{"compound": "reaction Ir(MeCp)(cod)* + O* → Ir(cod)* + cyclo[C(CH3)(O)CHCHCHCH]* on Ir(111) precovered with 7.4 O per nm²", "system": "1.61 nm² cell, cod: 1,5-cyclooctadiene", "method": "RPBE//rev-vdW-DF2", "remark": "includes a transfer of charge that depends on the cell, and is probably overstated; the barrier may be too high, as the path starts above the reactants' lowest state; the path may rise further; only an estimate, as no saddle converged", "reaction barrier referenced to the separately adsorbed reactants [eV]": 3.24}